According to LDA+U, trigonal Cl6CrCsNa (P312, trigonal) has a density of states N(E) averaged over approximately EF ± 0.2 eV of 1.466 states/eV per atom, an electron spin polarization in an energy window around EF of 64.29 % and a largest local magnetic moment (spin contribution) of 2.581 μ_B.

At the r2SCAN0 level, monoclinic Gd2In2SSe5 (Cm, monoclinic) shows a largest local magnetic moment (spin contribution) of 7.054 μ_B.

At the r2SCAN level, Sr3PbO4 (Amm2) (+4.5% biaxial strain in the (100) plane, other dimensions held) (remark: without LO-TO splitting) shows an ω_max(Γ) of 305 cm-1.

According to r2SCAN, orthorhombic AlIn2N4Y (Pmm2, orthorhombic) has a harmonic mean of the directional hole effective masses of 1.753 mₑ and a largest normal-mode wavenumber at the simulation cell's Brillouin-zone center of 692.1 cm-1.

According to SevenNet-0 (machine-learned potential), orthorhombic GaNaSSe (I212121, orthorhombic) has a lowest ω_opt(Γ) (< 0 if imaginary) of 54.07 cm-1.

At the M05 level, monoclinic ordered In0.5Ga0.5Sb (Cm, monoclinic) shows a calculated smallest direct gap of 0.920 eV. Experiment gives In0.5Ga0.5Sb (alloy, F-43m) a band gap of 0.34 eV.

At the HSE06 level, alpha-Ta2C (P-3m1) (-0.8% biaxial strain in the (11-20) plane) shows a calculated E_gap of 0.00 eV. Experimentally, unstrained Ta2C (P-3m1) has a band gap of 0 eV (a metal, no gap).

At the mBEEF level, cubic Au2TlY (Fm-3m, cubic) shows a volume of 21.5 Å3/atom.

At the r2SCAN+D3(BJ)-ATM level, cubic BeCd3S4 (P-43m, cubic) (+1% biaxial strain in the (001) plane) shows a static dielectric constant ε0 of 8.9.

At the r2SCAN level, rhombohedral MgO6Sc2Zn2 (R3m, rhombohedral) shows a volume of 12.1 Å3/atom.

At the PET-OMAD-S (machine-learned potential) level, tetragonal Al3IrRh2 (P4/mmm, tetragonal) (remark: without LO-TO splitting) shows an ω_max(Γ) of 391 cm-1.

At the r2SCAN+D3(BJ) level, rhombohedral KNbSe3 (R-3, rhombohedral) shows a calculated smallest direct gap of 1.284 eV.

At the PBEsol+SOC level, Heusler AlTiZr2 shows a density of states N(E) averaged over approximately EF ± 0.2 eV of 1.278 states/eV per atom, a largest local magnetic moment (spin contribution) of 0.895 μ_B and a maximum absolute site-resolved orbital moment m_orb of 0.013 μ_B.

According to GW (G0W0@r2SCAN), monoclinic CaGe3S4 (Pm, monoclinic) (+2.4% biaxial strain in the (010) plane) has a calculated E_gap of 1.19 eV.

According to PBEsol, VCrNi8 (P4/m) (+2.4% biaxial strain in the (001) plane) (remark: without LO-TO splitting) has an ω_max(Γ) of 275 cm-1.

At the r2SCAN+rVV10 level, monoclinic AgAu2In (C2/m, monoclinic) shows a density of states N(E) averaged over approximately EF ± 0.2 eV of 0.294 states/eV per atom and a mean magnitude of the group velocity on the Fermi surface of 12.03 10⁵ m/s.

At the AM05 level, tetragonal GeNb4Sc4Sn3 (I4mm, tetragonal) shows a density of states N(E) averaged over approximately EF ± 0.4 eV of 0.802 states/eV per atom.

At the HSE06 level, tetragonal Ni4Sb4Ti2Zr (I-42m, tetragonal) shows a calculated E_gap of 0.96 eV.

According to PBEsol, rhombohedral I6MnNa2Sn (R3, rhombohedral) has a me* of 0.81 mₑ.

At the SevenNet-l3i5 (machine-learned potential) level, CdZnSi2Sb4 (I-4) shows a volume of 29.6 Å3/atom.

According to rSCAN, Ni2AuGa (P4/mmm) has a mean magnitude of the group velocity on the Fermi surface of 2.344 10⁵ m/s.

At the r2SCAN level, Ta2Nb7 (C2/m) shows a density of states N(E) averaged over approximately EF ± 0.4 eV of 1.349 states/eV per atom.

At the r2SCAN level, orthorhombic As2B3InSb2 (Amm2, orthorhombic) (-4.5% biaxial strain in the (001) plane, other dimensions held) shows a density of states N(E) averaged over approximately EF ± 0.2 eV of 0.176 states/eV per atom, a strain energy of 52.28 meV atom⁻¹ and a direction-averaged in-plane stress σip (positive for tension) of -10.64 GPa.

According to AM05, monoclinic Ca2MgN2 (C2/m, monoclinic) (-1% biaxial strain in the (001) plane) has a volume of 16.9 Å3/atom.